Task: estimate the r2SCAN result for the (010) surface of Sc6IrAg5 [Cmmm] (21.4 Å film).
Answer: γ_surf 1.21 J/m²

Q: What does PBEsol give for a (010)-oriented surface of Ge5S2Se2Te [Cm] (film thickness 3.9 Å)?
A: The γ_surf is 0.25 J/m².

Q: What does r2SCAN give for the (001) surface of Mn3CoSi [P213] (6.0 Å film) (remark: doubtful)?
A: The γ_surf is 1.97 J/m².

Task: estimate the r2SCAN result for a (11-20)-oriented surface of RuPbTeO6 [P312] (film thickness 10.5 Å) (remark: doubtful: it includes the strain energy of another functional's geometry).
Answer: γ_surf 0.72 J/m²

Q: What does r²SCAN+SOC give for a (10-10)-oriented surface of AlYMg [P-62m] (film thickness 19.0 Å)?
A: The γ_surf is 1.42 J/m².

Q: What does PBEsol give for the (100) surface of NaBaAgSnSe4 [I-4] (3.7 Å film)?
A: The γ_surf is 0.28 J/m².

Q: What does optB88-vdW give for a (010)-oriented surface of NaPSe3 [C2/m] (film thickness 15.3 Å) (remark: doubtful: it includes the strain energy of another functional's geometry)?
A: The γ_surf is 0.31 J/m².

Q: What does PET-OMat-S (machine-learned potential) give for a (11-20)-oriented surface of Cu5Ni2Co [R3m] (film thickness 5.0 Å)?
A: The γ_surf is 1.98 J/m².

Task: estimate the PET-MAD-S 1.6 (machine-learned potential) result for a (100)-oriented surface of GaZn3Ba [I4mm] (film thickness 9.0 Å).
Answer: γ_surf 0.79 J/m²

Q: What does PET-OMAD-S (machine-learned potential) give for a (11-20)-oriented surface of PdS (palladium(II) sulfide) [P63/mmc] (film thickness 7.2 Å)?
A: The γ_surf is 0.59 J/m².

Task: estimate the LDA result for a (110)-oriented surface of Sn2Au3Sr [C2/m] (film thickness 9.2 Å) (remark: doubtful: it includes the strain energy of another functional's geometry).
Answer: γ_surf 1.03 J/m²

Task: estimate the rev-vdW-DF2 result for the (010) surface of Zr2ZnSi [Amm2] (3.8 Å film) (remark: doubtful: it includes the strain energy of another functional's geometry).
Answer: γ_surf 2.15 J/m²